- bare Mo(110) surface, I atom (bonded to 3 Mo of the surface) of reacted HI (split into I (on Mo) and H (on Mo)), adsorbate coverage of 0.89 per nm²: PBEsol ΔSCF on r2SCAN+rVV10 geometries (remark: not checked against measurements; other products may be lower) core-level I 3d5/2 binding-energy shift (relative to I bonded to H in gaseous HI, after adding the adsorbate-free surface's work function) -2.62 eV
- a-InGaO (In:Ga = 3:1), O atom (of a hydroxyl; neighbours In at 2.23 Å (which has 6 O), In at 2.25 Å (6 O), In at 2.36 Å (6 O); H at 0.989 Å; 0.99 Å from the defect) at interstitial H (charge +1; as a hydroxyl; nearest metals In at 2.6 Å, In at 2.7 Å, In at 2.8 Å, In at 2.9 Å and In at 3.0 Å), broadened by 1 eV, energy scale aligned to the experimental peak of ZnO: r2SCAN with half a core hole (remark: such values missed their lab check; a learned potential made the glass; includes a lasting rearrangement of the glass) onset of the O K-edge absorption (where the cross-section reaches 0.25 Mb) 532.94 eV, centroid of the O K-edge absorption (over 528 to 548 eV) 539.90 eV, peak energy of the O K-edge absorption (1st of 2 peaks) 534.7 eV, peak energy of the O K-edge absorption (2nd of 2 peaks) 539.4 eV
- H-terminated In₀.₅Ga₀.₅P(001)-(2×2), reaction InCH3(g) + H* → InH(CH3)* (insertion in a surface bond) at a surface P atom, 1.28 nm² periodic cell with one H atom on every dimer: RPBE//r2SCAN+rVV10 (remark: not checked against measurements; one random arrangement of the alloy) adsorption energy before reaction (negative if bound) -0.16 eV, reaction energy (from the separated reactants to the product) -0.49 eV
- glassy InGaZnO₄, O atom (bonded to 1 In, 1 Ga and 1 Zn; 3.19 Å from the defect) at interstitial H (charge +1; as a hydroxyl; nearest metals Ga at 2.5 Å, Ga at 2.6 Å, In at 2.6 Å, Ga at 2.9 Å and Zn at 3.1 Å): LAK on r2SCAN geometries (remark: such values missed their lab check; a learned potential made the glass) quadrupole coupling C_Q of ¹⁷O 3.59 MHz
- aqueous conversion of [Ba(C6H5O7)(H2O)5]⁻ (distorted dodecahedral, singlet, ligand bound by 1 alcohol OH and 2 carboxyl O, protonated at coordinated alcohol O) to [Ba(C6H5O7)(H2O)7]⁻ (capped square antiprismatic, singlet, ligand bound by 2 carboxyl O, protonated at alcohol O), balanced by liquid water; ligand, in any protonation state: citrate: r2SCAN-D4/SMD//B3LYP-D4 with no outer waters (remark: not checked against measurements) standard Gibbs energy change at 25 °C 22.5 kJ/mol
- substoichiometric polar Pca2_1 HfO₂ with uncompensated oxygen vacancies occupying 3.12% of the O sublattice, fully relaxed Hf₃₂O₆₂ supercell, single-domain, x_1 along the long axis and x_3 along P, with P referenced to fluorite: r2SCAN (remark: not checked against measurements) piezoelectric constant d33 -2.5 pm/V, piezoelectric constant d31 -2.9 pm/V, piezoelectric constant d32 -1.7 pm/V, piezoelectric constant d15 -2.5 pm/V, piezoelectric constant d24 6.7 pm/V, piezoelectric constant d33,f of a clamped film (along c) -3.91 pm/V
- SiH₃Cl* dissociation to SiH₃* and Cl* on the Ni/Si-terminated NiSi(111) surface with 2.6 preadsorbed Si atoms per nm², 1.16 nm² of surface per periodic cell: harmonic transition-state theory on RPBE//rev-vdW-DF2 (remark: the path may rise further; only an estimate, as no saddle converged; the reactant is unbound in this method, so this means little) log10 of the forward rate constant in s⁻¹ (200 °C) 2.9, log10 of the forward rate constant in s⁻¹ (300 °C) 4.3, log10 of the forward rate constant in s⁻¹ (400 °C) 5.3
- β-silicon nitride in P6₃/m, point defect Nᵢ, charge 0, spin 1/2, about Cs symmetry, nucleus: Si with 5 N at 1.74 to 1.83 Å, 1.83 Å from the atom with the most spin: HSE06 (remark: the isotropic part lacks core polarization) principal ²⁹Si hyperfine value (smallest in size) 9.61 MHz, principal ²⁹Si hyperfine value (middle in size) 9.97 MHz, principal ²⁹Si hyperfine value (largest in size) 12.3 MHz
- one In atom on free-standing monolayer 1H-TaS2 with O in place of one S of the upper face, where it lands from above: rev-vdW-DF2 Bader charge of In 0.77 e, Hirshfeld moment of In 0.00 μB, net spin moment 0 μB, shortest In-O distance 2.40 Å, shortest In-Ta distance 3.55 Å
- β-Ga₂O₃(-201) slab in vacuum (6 cation layers, bulk space group C2/m), Miller indices referred to a 12.2 × 3.0 × 5.8 Å cell, 2×1 surface cell, 1 NH₃ adsorbed per 45 Å² cell on each surface: r2SCAN+rVV10 (remark: not checked against measurements; sensitive to the arrangement of H) mean bond length of NH2 bound to 2 cations (at the face with the higher vacuum level) 2.04 Å, mean Bader charge of NH2 bound to 2 cations (at the face with the higher vacuum level) -0.51 e, mean bond length of O bound to 2 cations (at the face with the higher vacuum level) 1.82 Å, mean Bader charge of O bound to 2 cations (at the face with the higher vacuum level) -1.27 e, mean bond length of O bound to 3 cations (at the face with the higher vacuum level) 1.90 Å, mean Bader charge of O bound to 3 cations (at the face with the higher vacuum level) -1.29 e
- amorphous HfF4, reaction Hf* + 4 F* + 2 SiI4(g) → Hf vacancy + HfF2I2(g) + 2 SiFI3(g) at a top Hf atom (originally bonded to 6 F), 1.39 nm² cell: r2SCAN+rVV10 (remark: this method missed its lab check on which materials etch; one site of one small amorphous model) overall reaction energy per atom removed 2.49 eV
- reaction hfac* → CHC(CF3)O* + CF3CO* on Ir(111), hfac: hexafluoroacetylacetonate: RPBE//rev-vdW-DF2 activation barrier from the adsorbed reactant 0.10 eV
- alpha-quartz silica in P3₂21, nearest-neighbor Vac_O–As_Si pair, total magnetic moment 1 μB for q = 0 and 0 μB for q = -1: DD-r2SCAN (remark: such barriers missed their lab check, and real ones can be far lower) classical capture barrier from the configuration-coordinate curves (electron capture at charge 0) 0.51 eV, Marcus capture barrier (electron capture at charge 0) 0.31 eV
- boron-doped wurtzite AlN (8.33% of cation sites), zero stress, single Al₄₄B₄N₄₈ SQS, lowest-energy unconstrained switching path found, 48 f.u. reversed: PBEsol (remark: not checked against measurements) switching barrier 83.5 meV per formula unit
- bare Ru(0001), ordered monolayer of the thiol C8H18S (R-SH → RS* + ½ H2, R = octyl): BEEF-vdW on rev-vdW-DF2 geometries (remark: not checked against measurements; a small difference, which magnifies errors) reaction energy per added molecule (on going from 3.97 to 4.54 per nm², negative if favourable) -1.7 eV, reaction energy per added molecule (on going from 4.54 to 5.29 per nm², negative if favourable) -1.0 eV
- an isolated pair of neutral K and I atoms, lowest electronic state found, spin-unrestricted: scalar-relativistic r2SCAN net number of unpaired spins (0.25 Å apart) 2, net number of unpaired spins (0.35 Å apart) 0.00, net number of unpaired spins (0.4 Å apart) 0.00, net number of unpaired spins (0.45 Å apart) 0.00, net number of unpaired spins (0.5 Å apart) 2, net number of unpaired spins (0.6 Å apart) 2
- t-Hf₀.₅Zr₀.₅O₂:La (P42/nmc) with 6.25% La on the cation sublattice and 1.56% charge-compensating V_O on the O sublattice, on a (111) polar-phase template at +3% epitaxial strain, in its own energetically favored orientation, one Hf₁₅Zr₁₅La₂O₆₃ quasirandom configuration: r2SCAN (remark: the same calculation in r2SCAN+rVV10 missed its lab check; the tetragonal cell is distorted, and is tetragonal only on average) mean static permittivity (at fixed strain) 34.6, static permittivity normal to the film (at fixed strain, with its fourfold axis at about 55° to the film's normal) 32.7, lowest principal static permittivity (at fixed strain) 24.8, middle principal static permittivity (at fixed strain) 34.3, highest principal static permittivity (at fixed strain) 44.8
- near-interfacial (V_O + N) defect in the a-Al₂O₃/bixbyite In₂O₃(001) heterostructure, 1.9 angstroms inside the Al₂O₃ (amorphous) from interface 1: HISS (remark: one site in one model; not checked against measurements) binding energy (positive if bound) relative to a free N atom (charge 0 before and after) 5.91 eV
- cubic yttria in Ia-3, point defect B_O: HSE06 distance from the B atom to its nearest neighbour, O (charge +2) 1.40 Å, displacement of the B atom from the lattice site (charge +2) 2.33 Å, distance from the B atom to its nearest neighbour, O (charge 0) 1.48 Å, displacement of the B atom from the lattice site (charge 0) 1.67 Å, distance from the B atom to its nearest neighbour, O (charge -1) 1.60 Å, displacement of the B atom from the lattice site (charge -1) 1.66 Å
- one H₂O on free-standing 1L h-BN with a ring hexavacancy (6 edge atoms, one H each): r2SCAN+rVV10 zero-point correction to the energy relative to the free gas (at the transition state for passing through) 0.089 eV
- gas-phase reaction ScCl2(hmds) → ScCl2 + hmds, hmds: bis(trimethylsilyl)amido: CCSD(T)//PBE0-D3(BJ) (remark: not checked against measurements) bond dissociation enthalpy at 298 K 518.2 kJ/mol
- Al₃Hf in I4/mmm, jump of one matrix aluminum atom into an adjacent vacant aluminum site, 2.77 Å hop from the Al 4d site to a symmetry-equivalent site, Δr = (-0.5, -0.5, 0) in fractional coordinates, D022 phase: r2SCAN + a wind-force scattering model (remark: this method missed its lab check; the scattering model may not suit this case; its sign is often wrong in transition metals) electron-wind coefficient K, the wind's effective charge times the resistivity (negative if pushed along the electron flow) (current along the jump) -78 μΩ cm
- lutetium-doped wurtzite Al₀.₈₃Sc₀.₁₇N (16.7% of cation sites), no applied stress, one quasirandom Al₃₂Sc₈Lu₈N₄₈ supercell, single-domain homogeneous reversal by way of the h-BN-type structure: HSE06 on r2SCAN+rVV10 geometries (remark: not checked against measurements) switching barrier 126.6 meV per formula unit
- the gas-phase dissociative ionization e⁻ + HfCl3(OPh) → HfCl3 + OPh⁺ + 2 e⁻: B2GP-PLYP-D3(BJ)//ωB97X-D3(BJ) (remark: not checked against measurements) thermochemical threshold energy at 0 K 13.28 eV
- PdHg in P2₁3, r2SCAN lattice parameters and atomic positions: PBEsol ballistic conductance per area (across the (001) plane) 0.573 ×10¹⁵ S/m², ballistic conductance per area (across the (110) plane) 0.581 ×10¹⁵ S/m², ballistic conductance per area (across the (111) plane) 0.584 ×10¹⁵ S/m²
- dissociative electron attachment to gas-phase Zr(SH)₄ yielding rearranged Zr(SH)₃⁻ and SH: B2GP-PLYP-D3(BJ)//ωB97X-D3(BJ) (remark: not checked against measurements) thermochemical threshold energy at 0 K 0.50 eV
- oxidative addition (OA) saddle point of the gas-phase reaction Ni(CO)₃ + SiH₂Cl₂ → Ni(SiH₂Cl)Cl(CO)₃, reaction path with spin multiplicity 1: ωB97X-D3(BJ) magnitude of the imaginary frequency 52 cm-1, C-Si distance (shorter additional bond between the two reactants) 2.65 Å, C-Si Mayer bond order (shorter additional bond between the two reactants) 0.17, C-Si distance (longer additional bond between the two reactants) 2.67 Å, C-Si Mayer bond order (longer additional bond between the two reactants) 0.18, total Hirshfeld charge on the first reactant's atoms 0.33 e
- gas-phase reaction InCl2(NEtMe) → InCl2(NHMe) + C2H4: PBE0-D3(BJ) (remark: not checked against measurements) reaction enthalpy at 298 K 95.2 kJ/mol, reaction entropy at 298 K and 1 bar 169 J/(mol K)
- amorphous In-Ga-Zn oxide (In:Ga:Zn = 4:1:1), O atom (neighbours In at 2.06 Å (which has 6 O), In at 2.07 Å (5 O), In at 2.18 Å (6 O)), defect-free, quenched sample 1: r2SCAN (remark: not checked against measurements; a learned potential made the glass) initial-state O 1s binding-energy shift (relative to its element's mean in the defect-free film) -0.06 eV
- aqueous conversion of [Sc(NO3)(H2O)5]²⁺ (pentagonal bipyramidal, singlet, ligand bound by 2 O) to [Sc(NO3)(H2O)6]²⁺ (square antiprismatic, singlet, ligand bound by 2 O), balanced by liquid water; ligand, in any protonation state: nitrate: r2SCAN-D4/SMD//B3LYP-D4 with no outer waters (remark: not checked against measurements) standard Gibbs energy change at 25 °C 9.3 kJ/mol
- pristine Cu(111), reaction Hf(OiPr)4 → Hf(OiPr)3* + OiPr* (Hf(OiPr)4 = tetraisopropoxohafnium) at a full inhibitor layer of butanethiol (bound by BuSH → C4H9S* + ½ H2; 6.1 per nm²), at a gas pressure of 10 Pa, in a 1.48 nm² simulation cell: transition-state theory on r2SCAN+rVV10 (remark: not checked against measurements; a structure isn't fully relaxed; a surface atom is drawn up, over an unknown barrier; from a constrained structure, not a true saddle; its electronic state is in doubt; with estimated vibrations) log10 of the prefactor of the reaction from the adsorbed state in s⁻¹ (250 °C) 11.9, log10 of the rate constant of the reaction from the adsorbed state in s⁻¹ (250 °C) -31.8
- polar orthorhombic (Pca21) HfO2 with Fe on 12.5% of the cation sites and compensating vacancies on 3.12% of the O sites, stress-free, one quasi-random Hf28Fe4O62 cell, uniform polarization reversal with oxygen crossing the cation planes, through Pbcm: HSE06 on r2SCAN+rVV10 geometries (remark: not checked against measurements; includes an atom's hop to another site) switching barrier 166.4 meV per formula unit